[DD-r2SCAN] monoclinic hafnia in P21/c, #14, Rh_{Hf}, net spin 2 μB at charge +1 and 1 μB at charge 0 (remark: the spin is unsure; such values missed their lab check): classical (Franck-Condon) emission energy for radiative electron capture at charge +1 = 4.44 eV, optical ionization energy (vertical) for electron detrapping from charge 0 = 6.11 eV